Calculated properties

At the DFT (r2SCAN) level, Ba₂Bi₂O₇ (Imma) (temp. 300 K) shows a 50% thermal conductivity accumulation frequency at 100 nm grain size of 63 cm-1 and a 90% thermal conductivity accumulation frequency at 100 nm grain size of 250 cm-1.
At the r2SCAN+rVV10 level, Mn3PSe8 (R-3m) (at 300 K) shows a 50% thermal conductivity accumulation frequency at 100 nm grain size of 70 cm-1 and a 90% thermal conductivity accumulation frequency at 100 nm grain size of 125 cm-1.